Relaxed structures from a DFT study of the reaction Si3H8* → SiH3SiH2* + SiH3* on Ni/Si-terminated NiSi(111) precovered with 1.9 acac per nm²

They can include metastable forms and reference structures, such as a clean host or a free molecule. Learned potentials proposed many of the starting structures, and made any amorphous part.

A slab (C15H21Ni56O6Si64), relaxed in rev-vdW-DF2 with the first 68 atoms held:
162
Lattice="12.7812 0 0 -2.3901 12.0786 0 0 0 27.5" pbc="T T F"
Si 12.391 1.375 6
Si 5.402 4.395 6
Si 11.195 7.415 6
Si 4.207 10.434 6
Ni 7.761 0.351 6.214
Ni 0.773 3.371 6.214
Ni 6.566 6.391 6.214
Ni -0.422 9.41 6.214
Si 2.795 2.331 6.349
Si 8.588 5.351 6.349
Si 1.6 8.37 6.349
Si 7.393 11.39 6.349
Si 8.068 2.721 6.425
Si 1.08 5.741 6.425
Si 6.873 8.76 6.425
Si -0.115 11.78 6.425
Ni 10.09 1.681 6.56
Ni 3.102 4.701 6.56
Ni 8.895 7.721 6.56
Ni 1.907 10.74 6.56
Si 5.46 0.657 6.774
Si 11.253 3.677 6.774
Si 4.265 6.697 6.774
Si 10.058 9.716 6.774
Ni 4.741 2.824 7.511
Ni 10.534 5.844 7.511
Ni 3.546 8.863 7.511
Ni 9.339 11.883 7.511
Ni 1.213 1.257 7.78
Ni 7.007 4.277 7.78
Ni 0.018 7.296 7.78
Ni 5.811 10.316 7.78
Si 7.483 0.404 8.517
Si 0.494 3.424 8.517
Si 6.288 6.443 8.517
Si -0.701 9.463 8.517
Ni 8.646 2.4 8.731
Ni 1.658 5.42 8.731
Ni 7.451 8.439 8.731
Ni 0.463 11.459 8.731
Si 10.668 1.36 8.866
Si 3.16 1.75 8.942
Si 3.68 4.379 8.866
Si 8.953 4.77 8.942
Si 9.473 7.399 8.866
Si 1.965 7.789 8.942
Si 2.485 10.419 8.866
Si 7.758 10.809 8.942
Ni 5.182 0.71 9.077
Ni 10.975 3.73 9.077
Ni 3.987 6.749 9.077
Ni 9.78 9.769 9.077
Si 6.345 2.706 9.291
Si -0.643 5.725 9.291
Si 5.15 8.745 9.291
Si -1.838 11.765 9.291
Ni -0.167 1.853 10.028
Ni 5.627 4.873 10.028
Ni -1.362 7.892 10.028
Ni 4.432 10.912 10.028
Ni 9.087 0.286 10.296
Ni 2.099 3.305 10.296
Ni 7.892 6.325 10.296
Ni 0.903 9.345 10.296
Si 8.368 2.453 11.033
Si 1.38 5.472 11.033
Si 7.173 8.492 11.033
Si 0.185 11.512 11.033
Ni 3.747 1.421 11.215
Ni 8.325 10.507 11.245
Ni 9.519 4.471 11.275
Ni 2.55 7.494 11.255
Si 5.767 0.375 11.402
Si 11.541 3.382 11.406
Si 4.045 3.771 11.447
Si 4.557 6.417 11.403
Si 9.835 6.843 11.382
Si 10.346 9.461 11.384
Si 2.859 9.83 11.425
Si 11.048 0.767 11.476
Ni -0.932 5.736 11.532
Ni 6.072 2.711 11.553
Ni 4.875 8.762 11.566
Ni -2.096 11.8 11.57
Si 1.46 1.726 11.765
Si 7.215 4.75 11.827
Si 0.272 7.728 11.816
Si 6.049 10.785 11.832
Ni 0.715 3.887 12.509
Ni -0.523 9.928 12.573
Ni 7.653 0.922 12.681
Ni 6.43 6.977 12.691
Ni 9.971 2.356 12.833
Ni 2.94 5.306 12.812
Ni 8.766 8.4 12.805
Ni 1.738 11.36 12.783
Ni 10.328 6.411 13.536
Si 3.431 1.337 13.606
Si 9.167 4.378 13.639
Si 2.252 7.386 13.646
Ni 3.344 9.46 13.648
Si 8.067 10.451 13.631
Ni 11.67 0.417 13.685
Ni 4.601 3.418 13.654
Ni 1.103 1.719 13.948
Si -0.548 5.279 13.88
Si 10.716 8.714 13.923
Si 11.914 2.811 14.036
Si 4.819 5.758 13.953
Ni -0.071 7.552 14.02
Si -1.351 11.57 14.009
Si 3.632 11.788 13.951
Si 6.687 2.513 14.089
Ni 6.889 4.758 14.086
Si 5.432 8.551 14.115
Ni 5.716 10.79 14.074
Si 9.457 0.647 14.208
Si 2.385 3.55 14.216
Si 8.199 6.728 14.202
Si 1.111 9.646 14.204
O 6.748 1.832 15.642
C 6.244 0.485 15.736
O 5.484 7.861 15.671
O 0.485 10.182 15.681
C -0.886 10.616 15.718
C 5.026 6.497 15.752
C 10.912 9.385 15.765
O 9.318 0.767 15.903
O 8.096 6.86 15.902
O -0.408 7.541 16.073
C 4.902 11.546 16.141
C 6.105 5.508 16.155
H 9.96 9.733 16.19
H 4.29 1.167 16.328
C 7.467 5.691 16.294
H 3.034 7.095 16.338
C 6.267 11.696 16.287
H 5.714 4.586 16.596
H 9.316 4.627 16.567
C -1.301 8.267 16.556
H 4.484 10.634 16.576
H 8.073 10.582 16.577
C 5.066 0.475 16.692
H 3.43 5.403 16.745
C 3.834 6.426 16.691
H 1.986 0.331 16.823
H 2.231 11.552 16.778
C -1.05 11.525 16.927
H -2.091 11.876 17.004
C 8.344 4.757 17.07
C 7.107 10.743 17.081
H 7.874 3.774 17.206
H 6.608 9.776 17.222
H 5.392 0.817 17.69
H 4.131 6.745 17.704
H 9.885 7.698 17.814
C 10.947 7.978 17.924
H -0.773 11 17.857
H 8.547 5.203 18.06
H 7.324 11.198 18.063
H -1.28 7.157 18.395
H 10.978 8.879 18.555
